r2SCAN run on hcp Ru (10-12)[1-210] symmetric tilt grain boundary containing Ti, one solute atom per 0.69 nm² (remark: this method missed its lab check) finished: segregation energy from a substitutional site in bulk Ru (negative if bound) (most stable site) = -0.38 eV
r2SCAN run on P segregated to the coincidence interface between Ru(0001) and Si-terminated 3C-SiC(111), most stable interstitial site, one solute atom per 0.76 nm², matched at 4:3 surface cells, rotated by 30°, SiC strained by 1.4% and 1.4% (remark: not checked against measurements; an idealized interface, with no sites tried inside the SiC) finished: segregation energy from a substitutional site in bulk Ru (negative if bound) = 0.72 eV
r2SCAN run on Si at the coincidence interface of Ru(0001) with Al-terminated α-Al2O3(0001), one solute atom per 0.76 nm², matched at 3:1 surface cells, rotated by 30°, Al2O3 strained by -1.6% and -1.6% (remark: not checked against measurements; an idealized interface, with no sites tried inside the Al2O3; the cell's two interfaces act on each other across the thin layer) finished: segregation energy from a substitutional site in bulk Ru (negative if bound) (most stable site) = -0.58 eV
RPBE run on W segregated to the coincidence interface between Ru(0001) and Ta-terminated TaN(0001) in the WC structure, one solute atom per 1.01 nm², matched at 16:13 surface cells, rotated by 13.9°, TaN strained by 2.2% and 2.2% (remark: not checked against measurements; an idealized interface, with no sites tried inside the TaN) finished: segregation energy from a substitutional site in bulk Ru (negative if bound) (most stable site) = -0.12 eV
r2SCAN run on Al at the coincidence-site-lattice interface Ru(0001)/β-Si3N4(0001), substituting for Ru 0.9 Å from the interface plane, one solute atom per 1.58 nm², matched at 25:3 surface cells, rotated by 30°, Si3N4 strained by 2.6% and 2.6% (remark: not checked against measurements; an idealized interface, with no sites tried inside the Si3N4) finished: segregation energy from a substitutional site in bulk Ru (negative if bound) = -0.68 eV